Simulation summary

| crystal | space group | theory | ΔHf [eV/atom] |
|---|---|---|---|
| AsTaO4 | Cm, monoclinic | PBEsol | -2.10 |
| Ca2Sc6O (calcium scandium oxide) | Fm-3m, cubic | r²SCAN | -0.43 |